First-principles data

crystal  space group  case  theory  remark  highest zone-center phonon [cm⁻¹]
NbWV2Ge8  Pmmm  -  PET-OMAD-S (machine-learned potential)  without LO-TO splitting  272
MoW₂Si₆  C222  (001) plane strained biaxially by +0.5%  GGA-PBEsol  without LO-TO splitting  421
hexagonal close-packed Y  -  +1.5% [112̄0] uniaxial strain  BLYP  without LO-TO splitting  138
defect chalcopyrite Ga₂HgS₄  -  -1% [001] uniaxial strain  GGA-PBEsol  without LO-TO splitting  359